Formula & Space group & Theory & Result \\
\hline
K2BaThTe4 & P2/m, #10 & r2SCAN+rVV10 & field gradient Vzz (Ba) 4.31 ×10²¹ V/m²; field gradient's asymmetry (Ba) 0.85; quadrupole coupling size (Ba) 24.6 MHz; highest NQR line (Ba) 13.7 MHz; field gradient Vzz (Th) -15.8 ×10²¹ V/m²; field gradient's asymmetry (Th) 0.61 \\
SrAu3Ga3 & Pmmn, #59 & r²SCAN & field gradient Vzz (Sr) -1.88 ×10²¹ V/m²; field gradient's asymmetry (Sr) 0.18; quadrupole coupling size (Sr) 13.8 MHz; highest NQR line (Sr) 2.30 MHz \\